Calculations on Th$_{3}$LaAs$_{4}$ in Cmmm with r²SCAN+rVV10 yield a 4s orbital population per As atom (occupied states) of 1.4, an occupied As 4s band centre relative to E$_{F}$ of -10.92 eV, a 4p orbital population per As atom (occupied states) of 3.7 and an occupied As 4p band centre relative to E$_{F}$ of -3.06 eV.